DFT results

Crystal & Space group & Functional & Largest lasting magnetic moment of any d shell in the paramagnetic regime [μB] & Maximum equal-time d-shell moment [μB] \\
\hline
Na1 Rh1 Sn1 Zr1 & F-43m, #216 & PBEsol+DMFT & 0.038 & 1.190 \\